the transition state for diffusion of H into the stepped Ru(10-15) surface (1.0 H atoms/nm², between its most stable site on the surface and that up to 2.15 Å deep) was studied in rev-vdW-DF2, where its max. host atom displacement equals 0.19 Å and its host-lattice strain energy equals 0.33 eV.
Within rev-vdW-DF2, subsurface interstitial O under the Ni/Si-terminated NiSi(111) surface (axes b < a < c, 1.3 O atoms/nm², most stable site up to 2.15 Å deep) (remark: a host atom moved far off its site; metastable, as a structure with a displaced host atom lies over 1 eV lower) is found to have a max. host atom displacement of 1.24 Å and a host-lattice strain energy of 2.40 eV.